Task: estimate the r2SCAN result for the (112) facet of orthorhombic tantalum rhodium phosphide (TaRhP) in Pnma, #62.
Answer: work function 4.67 eV

Experimentally, TiSi2 (Fddd) has a work function of 3.95 eV.
Q: What does PBEsol give for the (0001) facet of C40 titanium disilicide in P6_222, #180?
A: The work function is 3.86 eV.

Task: estimate the PBEsol result for the (111) facet of orthorhombic calcium nickel germanide (CaNiGe2) in Cmcm, #63 (spin polarisation off).
Answer: work function 4.08 eV

Q: What does r2SCAN give for the (023) facet of orthorhombic hafnium copper nitride (Hf4CuN2) in Cmcm, #63?
A: The work function is 3.54 eV.

Q: What does r2SCAN give for the (201) facet of cubic Nb6IrAu intermetallic in Pm-3, #200?
A: The work function is 4.06 eV.

Q: What does r2SCAN+rVV10 give for the (102) facet of orthorhombic tin telluride (Sn2Te3) in Pnma, #62?
A: The work function is 4.95 eV.

Q: What does r2SCAN give for the (101) surface of Ce2Ni2Zn in Immm?
A: The work function is 2.70 eV.

Task: estimate the r2SCAN+rVV10 result for the (0001) facet of rhombohedral zinc chromium oxide (Zn3Cr3O8) in R-3m, #166.
Answer: work function 4.02 eV

Task: estimate the r2SCAN result for the (30-31) facet of hexagonal lanthanum ruthenium boride (LaRu3B2) in P6/mmm, #191.
Answer: work function 3.26 eV

Q: What does r2SCAN give for the (221) facet of Cr3Si-type V3As?
A: The work function is 3.96 eV.

Task: estimate the r2SCAN result for the (110) facet of tetragonal Zr2Au intermetallic in I4/mmm, #139.
Answer: work function 3.81 eV

Task: estimate the r2SCAN result for the (301) facet of tetragonal praseodymium indium germanide (Pr2InGe2) in P4/mbm, #127.
Answer: work function 3.52 eV

Q: What does r2SCAN give for the (10-12) surface of ScTa4C4 in P-3m1?
A: The work function is 3.60 eV.

Q: What does PBEsol give for the (001) facet of tetragonal ordered Hf0.8Zr0.2N in I4/m, #87?
A: The work function is 2.34 eV.

Task: estimate the r2SCAN result for the (110) surface of Zr2AlSi2 in P4/mbm.
Answer: work function 3.86 eV

Task: estimate the r2SCAN result for the (201) facet of B20 manganese silicide in P2_13, #198.
Answer: work function 4.45 eV